Calculated properties

Crystal & Symmetry & Case & Theory & Energy relative to the unstrained cell [meV/atom] & Mean in-plane stress, positive in tension [GPa] \\
\hline
Al$_{5}$PBi$_{2}$Sb$_{2}$ & R3m, No. 160 & +0.8% (0001) biaxial strain & PET-OMat-S (machine-learned potential) & 1.274 & 0.837 \\